Simulation summary

[r²SCAN+D3(BJ)] InGaSe2 in P3m1: computed band gap = 0.89 eV
[DFT (LDA)] AgAl in Pm-3m: computed band gap = 0.00 eV
[HISS] Mg4NiRhPd2Sb4 in I222, in the unit cell of Mg4NiRhCo2Sb4: computed band gap = 0.00 eV
[HSEsol] Ti2MnPt2CuMg2 in P-4m2: computed band gap = 0.00 eV
[GW (G0W0 from r²SCAN)] SbAlCl6 in C2/m: computed band gap = 6.09 eV
[AM05] ordered Sn0.5Ge0.5Pb2 in P3m1: computed band gap = 0.00 eV
[DFT-HSE06] InHgGaF6 in P312: computed band gap = 2.04 eV
[DFT-HSE06] Cs2KHfOF5 in I4mm: computed band gap = 6.32 eV